Calculated properties

MoNb3 (space group Fm-3m), (110) facet | DFT-r2SCAN | work function 4.5 eV
HgCu2SiS4 (space group Pmn2_1) | a search for surface states (r2SCAN+rVV10) (remark: may differ on a face or cut of like energy) | calculated reach of empty surface states into the gap 0.00 eV | calculated reach of filled surface states into the gap 0.00 eV | calculated part of the gap that surface states fill 0.00 eV
Sc6AsSe5 (space group C2/m), neutral vacant selenium site | DFT-r2SCAN | change of the net moment by a vacancy 0.00 μB
L11 NiCu (space group R-3m) | r2SCAN+rVV10 | shear modulus 85 GPa | Young's modulus 223 GPa; vs expt.: Cu0.5Ni0.5 (alloy, Fm-3m): Young's modulus = 200 GPa (film, homogeneous annealed foil, (111) texture, in-plane, microtensile test)
Cd8Mg8Te8Se7S (space group P1) | HSEsol | volume 30 Å³ per atom
Tl3CsSe2 (space group C2/m), (201) facet | DFT-r2SCAN | surface energy 0.1 J/m²
AgHgBr3 (space group C2/m) | DFT-HSE06 | calculated least direct gap 2.79 eV
Ir3WTi4 (space group I4/mmm), (213) facet | DFT-r2SCAN | work function 3.9 eV
Ga2Cu2Se3S (space group C2) | DFT-r2SCAN (remark: no self-trapped carrier was found) | hole self-trapping energy 0.00 eV
Ti4C3N (space group R-3m) | DFT-r2SCAN | density 5.03 g/cm³ | energy above competing phases 6 meV/atom | cohesive energy 7.04 eV/atom | states at Fermi level 0.18 per eV per atom
RhPSe (space group P2_13), helium interstitial | DFT-r2SCAN | change of the cell's net moment with one He atom added 0.00 μB
Lu5Si3 (space group P6_3/mcm) | DFT-r2SCAN | mean energy of a set of vacancies 1.90 eV
GaZr3S3 (space group P21/m) | DFT-r2SCAN | magnetic moment 0.0 μB per atom
Sr3Al3TaSi2O14 (space group P321) | DFT-r2SCAN | formation energy -3.3 eV per atom
Al2Ag2Te3Se (space group C2) | HSE06+D3 | volume 28 Å³ per atom
ZB indium arsenide | DFT-HSE06 | magnetic moment 0.0 μB per atom